Computed values

Formula	Symmetry	System	Theory	Result
Sn2Rh2YMg	P-3m1	on the lattice of MgYRh2Ge2	r²SCAN	bulk modulus 173 GPa
GaAgLiBO4	I-4	-	RPA@r2SCAN	ΔEf -1.94 eV/atom